Calculated properties

Task: estimate the HSE06 result for Cs2ScBiTe4 (space group P2/m).
Answer: effective mass of electrons 0.27 mₑ

Task: estimate the r²SCAN result for tetragonal BaSrSbF (space group P4/nmm, No. 129).
Answer: effective mass of electrons 1.05 mₑ

Task: estimate the r²SCAN result for rhombohedral CdHg2Zn2S5 (cadmium mercury zinc sulfide) (space group R3m, No. 160).
Answer: effective mass of electrons 0.11 mₑ

Q: What does PBEsol+U give for Mg2HgZnTe2S2 (space group Fmm2)?
A: The effective mass of electrons is 0.14 mₑ.

Q: What does PBEsol give for Na2MgHgF6 (space group R3)?
A: The effective mass of electrons is 0.63 mₑ.

Q: What does AM05 give for CuAgCl2 (space group P-4m2)?
A: The effective mass of electrons is 0.20 mₑ.

Q: What does r²SCAN give for rhombohedral Ba2AuP (barium gold phosphide) (space group R3m, No. 160)?
A: The effective mass of electrons is 0.44 mₑ.

Task: estimate the LDA result for CaZn3S2Se2 (space group Amm2).
Answer: effective mass of electrons 0.15 mₑ

Q: What does GLLB-SC give for trigonal Cd6SSe2Te3 (space group P3m1, No. 156)?
A: The effective mass of electrons is 0.09 mₑ.

Q: What does optB86b-vdW give for trigonal Sn3GeS6Se2 (space group P3m1, No. 156)?
A: The effective mass of electrons is 0.40 mₑ.

Q: What does LDA give for monoclinic MgZn2STeSe (space group C2, No. 5)?
A: The effective mass of electrons is 0.13 mₑ.

Q: What does r2SCAN+D3(BJ) give for monoclinic Ag2HfBr4Cl2 (space group C2/m, No. 12) (remark: doubtful)?
A: The effective mass of electrons is 1.01 mₑ.

Task: estimate the PBEsol result for trigonal CdSnTeO6 (space group P312, No. 149).
Answer: effective mass of electrons 0.23 mₑ

Task: estimate the HISS result for orthorhombic Cs4K2Rb2SeS3 (space group Fmm2, No. 42).
Answer: effective mass of electrons 0.36 mₑ

Q: What does WC give for LiTiPdAl (space group F-43m)?
A: The effective mass of electrons is 2.10 mₑ.

Task: estimate the HSE06 result for rhombohedral LaCuSeTe (space group R-3m, No. 166).
Answer: effective mass of electrons 0.33 mₑ